Calculated properties

PBEsol on HSE06 geometries run on Al₂O₃/InAs(001) stack (In-terminated substrate), model's 4 Al atoms bonded to six O in the amorphous Al2O3 in a stack (remark: atoms' shifts narrowly missed their lab check; one small model of the interface; the frozen core made Al's shifts 12% off in test molecules) finished: average initial-state Al 2p core-level shift relative to the mean binding energy inside the amorphous Al₂O₃ = 0.18 eV, minimum initial-state ΔBE(Al 2p) vs. mean line in the a-Al₂O₃ interior = 0.06 eV, maximum Al 2p binding-energy shift in the initial-state approximation, referenced to the mean in the amorphous Al₂O₃ interior = 0.36 eV
PBEsol on HSE06 geometries run on Al2SiO5 on GaN(0001), model's 4 Al atoms bonded to four O and one N in the amorphous Al2SiO5 in a stack (remark: atoms' shifts narrowly missed their lab check; one small model of the interface; the frozen core made Al's shifts 12% off in test molecules) finished: average initial-state Al 2p core-level shift relative to the mean binding energy inside the amorphous Al₂SiO₅ = -0.20 eV, minimum initial-state ΔBE(Al 2p) vs. mean line in the a-Al₂SiO₅ interior = -0.86 eV, maximum Al 2p binding-energy shift in the initial-state approximation, referenced to the mean in the amorphous Al₂SiO₅ interior = 0.37 eV